Calculated properties

tetragonal FeCo₂Ni₃ (P4mm, no. 99), (1 1 0) facet, 3.5 Å thick film / r²SCAN / work function 4.68 eV
rhombohedral TaNbC₂ (R3̄m, no. 166), (112̄0) facet, 6.3 Å thick film / WC / work function 3.99 eV
orthorhombic Pb₃SeTe₂ (Immm, no. 71), (0 0 1) facet, 6.7 Å thick film / GGA-PBEsol / work function 4.58 eV
tetragonal LaBC (I4mm, no. 107), (1 0 0) facet, 6.0 Å thick film / GGA-PBEsol / work function 3.52 eV
Mg4Ni3 (C2/m), (001) surface, 10.7 Å film / AM05 / work function 2.71 eV
rhombohedral Pt₂STe (R3m, no. 160), 2D slab, 3 monolayers / GGA-PBE (remark: doubtful) / work function 4.61 eV
orthorhombic WCrGe₂Si₂ (Amm2, no. 38), (0 1 0) facet, 4.6 Å thick film / GGA-PBE (remark: doubtful) / work function 4.48 eV
L10 NiAu, (1 1 0) facet, 4.2 Å thick film / GGA-PBE / work function 5.23 eV
HfSTe, neutral sulfur vacancy (V_S) in a sheet, 36 atoms per supercell / RPBE (remark: doubtful) / work function 4.31 eV
orthorhombic Pd₂GeSi (Pmn2₁, no. 31), (1 0 0) facet, 7.0 Å thick film / GGA-PBE / work function 4.41 eV
tetragonal CeNi₂Ge₂ (I4/mmm, no. 139), (1 0 0) facet, 4.1 Å thick film / GGA-PBEsol / work function 4.15 eV
W2Mo (Cmmm), (100) surface, 9.0 Å film / GGA-PBE / work function 4.74 eV